Within PBE, ZnTi2N2 (No. 99) is found to have an electronic DOS in a window of about ±0.2 eV centered on the Fermi energy of 0.508 states/eV per atom.
Within PBEsol, PbAg2SiO4 (No. 164) (at 4 GPa) is found to have an electronic DOS in a window of about ±0.2 eV centered on the Fermi energy of 0.221 states/eV per atom.